Computed values

r2SCAN run on Co2MoNb3 [Fmm2, #42] finished: elastic constant (C11) = 370 GPa, elastic constant (C12) = 147 GPa, elastic constant (C13) = 158 GPa, elastic constant (C22) = 310 GPa, elastic constant (C23) = 211 GPa, elastic constant (C33) = 322 GPa
r²SCAN+rVV10 run on RbAmPS4 [P21/m] finished: sizes of spin moments (with spin-orbit coupling, Am) = 6.29 μB, net spin moment (with spin-orbit coupling) = 6.86 μB per formula unit
r2SCAN run on ScCoCuGa [F-43m] finished: colour CIELAB (L*) = 73, colour CIELAB (a*) = 5, colour CIELAB (b*) = 3, colour CIELAB (C*) = 6
r2SCAN run on Bi2Ca3Pd4 [C2/m, #12] finished: plasma frequency = 2.94 eV, rms Fermi velocity = 5.60 ×10⁵ m/s, resistivity times mean free path = 34.9 ×10⁻¹⁶ Ω m², lowest plasma frequency = 0.78 eV, highest plasma frequency = 4.39 eV, resistivity times mean free path along best axis = 17.0 ×10⁻¹⁶ Ω m²